Computed values

BaSrHgP2 (Cmc2_1, #36) was studied in DFT-r2SCAN, where its softest optical mode frequency at q = 0 (negative if unstable) equals 47.25 cm-1.